Simulation summary

Q: What does r2SCAN+D4 give for a (001) slab of pyrite lithium superoxide (7.2-Å-thick slab)?
A: The theoretical E_g is 0.00 eV.

Task: estimate the SevenNet-0 (machine-learned potential) result for Ti3Fe2Ga (P4/mmm, no. 123) (remark: without LO-TO splitting).
Answer: maximum zone-center phonon frequency (no LO-TO splitting) 275 cm-1

Q: What does DFT (PBEsol) give for the (311) surface of α-Sn (Fd-3m) (5.9 Å film, hydrogen-capped)?
A: The surface formation energy with respect to the bulk and H2 molecules is 0.560 J/m².

Q: What does HSE06 hybrid DFT give for CdAlSbSe (R3m, no. 160)?
A: The effective mass of electrons is 0.13 m_0.

Q: What does r2SCAN meta-GGA give for Pb_Ti (site 1 of 3) in HfTi3Cr3N7 (R3m, no. 160) (11.1% Pb-doped) (remark: doubtful)?
A: The electronic density of states near the Fermi level (within about 0.4 eV) is 0.271 states/eV per atom and the spin polarization near E_F is -30.78 %.

Task: estimate the HSE06+D3 result for a sheet of SbAsO3 (P21/c) (1 layer).
Answer: electron affinity χ 1.47 eV

Task: estimate the r2SCAN meta-GGA result for SrAuAg2 (R3m, no. 160).
Answer: electronic density of states near the Fermi level (within about 0.2 eV) 0.310 states/eV per atom and average v_F 8.240 10⁵ m/s

Q: What does r2SCAN+D3(BJ) give for PtS2Cl2 (C2/m, no. 12) (remark: doubtful)?
A: The effective mass of electrons is 1.00 m_0.

Q: What does r2SCAN meta-GGA give for B_C (next to 3 Nb and 3 W) in Ta3Nb3W2C4 (P3m1, no. 156) (1 out of 16)?
A: The substitutional energy is 0.13 eV.

Q: What does DFT (PBEsol) give for ordered CdSe0.5Te0.5 (I-42d, no. 122)?
A: The average volume per atom is 31.1 Å3/atom.

Task: estimate the HSE06 hybrid DFT result for Sc2CSe (R3m, no. 160).
Answer: average volume per atom 21.2 Å3/atom

Q: What does PBEsol+DMFT give for a (001) slab of B19 VPt (Pmma, no. 51) (4.7-Å-thick slab)?
A: The maximum long-time d-shell magnetic moment in the paramagnetic phase is 0.786 μ_B, the largest instantaneous d-electron local moment is 2.078 μ_B and the effective mass enhancement is 1.682.

Task: estimate the HSE06+D3(BJ) result for As_Te (site 2 of 3) in HfPt3Se5Te3 (P3m1, no. 156) (1 out of 9).
Answer: electronic density of states near the Fermi level (within about 0.4 eV) 0.136 states/eV per atom

Task: estimate the WC result for a sheet of V3S2.
Answer: electronic density of states near the Fermi level (within about 0.4 eV) 0.791 states/eV per atom

Q: What does r2SCAN meta-GGA give for Li_Cu in ZrAuCu (P-6m2, no. 187) (1 out of 12)?
A: The substitutional energy is 0.09 eV.

Task: estimate the HSE12s+SOC result for a (100) slab of Ba2MgF6 (I4/mmm, no. 139) (6.0-Å-thick slab).
Answer: theoretical E_g (direct) 8.425 eV